Task: estimate the RPBE//r²SCAN+rVV10 result for initially unpassivated iridium (111) surface with hydrogen adsorbed to an areal density of 15.7 atoms/nm² (0.76 nm² cell) (remark: r2SCAN+rVV10 missed its lab check on level shifts).
Answer: work function 5.30 eV and change in work function from the unmodified surface -0.06 eV

Q: What does rev-vdW-DF2 give for an adlayer of Me-amd on Al/Cu-terminated θ-CuAl2(101) (1.88 nm² cell, Me-amd: N,N'-dimethylacetamidinate)?
A: The work function (0.5 per nm²) is 3.85 eV, the mean Bader charge per adsorbate (0.5 per nm²) is -0.93 e, the work function (1.1 per nm²) is 3.31 eV, the mean Bader charge per adsorbate (1.1 per nm²) is -0.96 e, the work function (2.1 per nm²) is 2.54 eV and the mean Bader charge per adsorbate (2.1 per nm²) is -0.99 e.

Q: What does r²SCAN+rVV10 give for initially bare Ta(110), after adsorbing 13.0 O per nm² (0.92 nm² cell) (remark: this method missed its lab check on level shifts)?
A: The work function is 4.96 eV and the change in work function from the unmodified surface is 0.01 eV.

Task: estimate the rev-vdW-DF2 result for an Al/Cu-terminated η2-CuAl(001) slab (axes b < c < a) with adsorbed CO (1.23 nm² cell) (remark: the surface itself rearranges; a forced packing, past saturation).
Answer: work function (13.0 per nm²) 5.71 eV and mean Bader charge per adsorbate (13.0 per nm²) -0.46 e

Task: estimate the RPBE on rescaled r²SCAN geometries result for an isolated [100] nanowire with a diameter of 1.01 nm, made of tantalum monocarbide (Fm-3m) (32 atoms per repeat, as Ta16C16) (remark: this method missed its lab check on elements' work functions).
Answer: work function 3.55 eV

Task: estimate the RPBE on rescaled r²SCAN geometries result for a free-standing 0.82 nm diameter [0001] nanowire of Al3Ir (P63/mmc) (27 atoms per repeat, as Al20Ir7) (remark: this method missed its lab check on elements' work functions; partly reconstructed from the ideal cut).
Answer: work function 4.23 eV

Task: estimate the PBEsol on rescaled r²SCAN geometries result for an isolated [100] nanowire with a diameter of 1.29 nm, made of titanium trialuminide (I4/mmm) (D022 structure, 32 atoms per repeat, as Al24Ti8) (remark: this method missed its lab check on elements' work functions).
Answer: work function 3.98 eV